Compound  Space group  Case  Functional  Remark  Result
cesium hydrosulfide  No. 87  conduction-band electrons  r2SCAN + SOC  -  thermoelectric power at 600 K and a carrier density of 1e+18 cm⁻³ -544 μV/K; thermoelectric power at 600 K and a carrier density of 1e+19 cm⁻³ -348 μV/K; thermoelectric power at 600 K and a carrier density of 1e+20 cm⁻³ -170 μV/K; thermoelectric power at 600 K and a carrier density of 1e+21 cm⁻³ -66 μV/K
beta-magnesium silver antimonide  -  holes  r2SCAN + SOC  The undoped crystal's own electrons and holes change the coefficient by 10 μV/K or more up to 10²¹ per cm³ at 300 K, up to 10²¹ at 600 K and up to 10²¹ at 900 K, and the second set's often at heavier doping and lower temperature too. Those values hang on the overlap, and on giving electrons and holes the same relaxation time. r2SCAN can close a real gap. HSE06 gives these bands no gap  thermoelectric power at 300 K and a carrier density of 1e+18 cm⁻³ 7 μV/K; thermoelectric power at 300 K and a carrier density of 1e+19 cm⁻³ 7 μV/K; thermoelectric power at 300 K and a carrier density of 1e+20 cm⁻³ 8 μV/K; thermoelectric power at 300 K and a carrier density of 1e+21 cm⁻³ 9 μV/K
HoNaS2  No. 166  -  DFT-r2SCAN  -  wavenumber of the highest-lying longitudinal polar phonon 313 1/cm
CuAu-ordered AlGaN2  -  holes  HSE06 + SOC  -  thermoelectric power at 600 K and a carrier density of 1e+18 cm⁻³ 737 μV/K; thermoelectric power at 600 K and a carrier density of 1e+19 cm⁻³ 539 μV/K; thermoelectric power at 600 K and a carrier density of 1e+20 cm⁻³ 344 μV/K; thermoelectric power at 600 K and a carrier density of 1e+21 cm⁻³ 172 μV/K
BiZnSr2Sb  No. 36  -  r2SCAN+rVV10 and r2SCAN  -  longitudinal e_max 0.82 C m⁻²; longitudinal piezoelectric d constant maximised over direction 36.2 pC/N; maximum piezoelectric strain constant in shear 47.2 pC/N; unsigned hydrostatic piezo coefficient d_h 9.4 pC/N; maximum longitudinal piezoelectric voltage coefficient 176 mV m/N; maximum piezoelectric coupling k² for the thickness mode 9.0 %
CdSb-type zinc monoarsenide  -  at T = 300 K  DFT-r2SCAN  -  median mean free path of heat-carrying phonons 89 nm; median v_g of heat-carrying phonons 2.4 km s⁻¹; median phonon lifetime (heat-carrying modes) 26 ps
LuCsS2  No. 166  -  r2SCAN+rVV10 and r2SCAN  -  peak center of the strongest Raman line 219 1/cm; percentage of the total Raman spectral area in the strongest line 86; Raman scattering efficiency S of the strongest mode 98 ×10⁻⁹ per cm per sr; Raman efficiency (total) 110 ×10⁻⁹ per cm per sr; average high-frequency dielectric constant ε_∞ 4.77
AlPSe2S2  No. 16  -  r2SCAN+rVV10  -  enthalpy of formation -0.5 eV atom⁻¹